formula; symmetry; system; functional; remark; migration volume along b [Å3]; Vineyard prefactor for migration along b [THz]; magnitude of the imaginary frequency at the saddle point along b [THz]
dinickel silicide; Pnma; nickel-site vacancy (VNi); DFT-r2SCAN; not checked against measurements; 3.1; 2.0; 3.1